[PBEsol] hexagonal tungsten phosphide (WP) [P-6m2, no. 187]: DOS within ~0.4 eV of E_F = 0.380 states/eV per atom
[r²SCAN] rhombohedral Ti-Nb-Ru-Al compound TiNbRu4Al2 [R-3m, no. 166], neutral carbon at an interstitial site, 32-site supercell (remark: doubtful): DOS within ~0.4 eV of E_F = 0.237 states/eV per atom
[r²SCAN] hexagonal Rh-Co compound RhCo3 [P-6m2, no. 187]: DOS within ~0.4 eV of E_F = 0.878 states/eV per atom, spin polarization near the Fermi level = -59.10 %, largest single-site spin moment (m_max) = 1.978 μ_B
[rVV10] tetragonal thorium osmium silicide (ThOs2Si2) [I4/mmm, no. 139], ruthenium atom occupying an osmium lattice site, site fraction 1/10: DOS within ~0.4 eV of E_F = 0.481 states/eV per atom